Calculations on C36H22Br3N10 (P-1) (at 0.5 GPa) with r2SCAN+D3(BJ) (remark: without LO-TO splitting) yield a highest-frequency Γ mode without LO–TO splitting of 3217 cm⁻¹.

With r2SCAN, we obtain for Y3SiN (Pm-3m) (remark: without LO-TO splitting) a highest-frequency Γ mode without LO–TO splitting of 464 cm⁻¹.

Calculations on InGa4P4Sb (Imm2, orthorhombic) with PBEsol (remark: without LO-TO splitting) yield a highest-frequency Γ mode without LO–TO splitting of 370 cm⁻¹.

With SevenNet-0+D3(BJ) (machine-learned potential), we obtain for C28H26Pb2 (P-1, triclinic) (remark: without LO-TO splitting) a highest-frequency Γ mode without LO–TO splitting of 3267 cm⁻¹.

With GFN1-xTB (tight binding), we obtain for Ti4MoCN2 (P-6m2, hexagonal) (remark: without LO-TO splitting) a highest-frequency Γ mode without LO–TO splitting of 480 cm⁻¹.

With SevenNet-l3i5+D3(BJ) (machine-learned potential), we obtain for Hf2TeSeH2Br2 (Pm, monoclinic) (remark: without LO-TO splitting) a highest-frequency Γ mode without LO–TO splitting of 1540 cm⁻¹.

With PET-OMat-S (machine-learned potential), we obtain for MgCoCl3I (P1, triclinic) (remark: without LO-TO splitting) a highest-frequency Γ mode without LO–TO splitting of 331 cm⁻¹.

Calculations on C2HgN2Te2 (C2/m, monoclinic) with rev-vdW-DF2 (remark: without LO-TO splitting) yield a highest-frequency Γ mode without LO–TO splitting of 2120 cm⁻¹.

With MACE-MPA-0+D3(BJ) (machine-learned potential), we obtain for HgV2O6 (Amm2) (remark: without LO-TO splitting) a highest-frequency Γ mode without LO–TO splitting of 991 cm⁻¹.

Calculations on MnSO4 (Cmcm, orthorhombic) (biaxial ε∥ = -3.6%, (001) plane) with PET-OMat-S (machine-learned potential) (remark: without LO-TO splitting) yield a highest-frequency Γ mode without LO–TO splitting of 1181 cm⁻¹.

With PET-OMat-S (machine-learned potential), we obtain for CoIrAgAl3 (I4/mmm, tetragonal) (remark: without LO-TO splitting) a highest-frequency Γ mode without LO–TO splitting of 364 cm⁻¹.

With SevenNet-l3i5 (machine-learned potential), we obtain for NiAgCu5 (R3m, rhombohedral) (remark: without LO-TO splitting) a highest-frequency Γ mode without LO–TO splitting of 265 cm⁻¹.